First-principles data

* Co$_{4}$MnPt (P2/m, no. 10), ε_[100] = +1.5%, uniaxial: PBEsol+DMFT largest lasting moment of a d shell in the paramagnet 3.211 μB, largest instantaneous moment of a d shell 3.459 μB
* dizirconium silicide (Zr$_{2}$Si) (Pnma, no. 62), (001) biaxial strain, ε = -1.2%: DFT-PBEsol density of states within about 0.4 eV of the Fermi level 0.997 states/eV per atom, energy relative to the unstrained cell 4.038 meV/atom, mean in-plane stress, positive in tension -2.462 GPa
* PdTaTe$_{4}$ (Cm, no. 8), (100) biaxial strain, ε = -1%: r²SCAN+rVV10 volume 26.5 Å³/atom
* indium monoselenide (InSe) (C2/m, no. 12), (100) biaxial strain, ε = -1.5%: HSE06+D3 longest distance from Se to its first shell of neighbours 2.675 Å, strain normal to the (100) plane 0.270 %